DFT results

According to r2SCAN, metallic rhodium (space group Fm-3m) (relaxed (111)[11-2] shear, constant hydrostatic P = 8 GPa, stress and strain measured from the pressurized state) has a smallest rhodium–rhodium separation at maximum stress between atoms that were neighbours at zero strain of 2.62 Å and a maximum Rh-Rh distance at maximum stress among pairs that are neighbors at zero strain of 2.86 Å.